- 2H-molybdenum disulphide, vacancy–Ta complex (VS–TaMo), 2H polytype, at the measured lattice, charge -1, atom: Mo with 5 S at 2.38 to 2.40 Å, 2.4 Å from the defect: HSE06 ΔSCF on r2SCAN geometries (remark: such values missed their lab check, which had only other elements) Mo 3d core-electron binding energy shift (ΔCEBE) relative to the pristine lattice -0.70 eV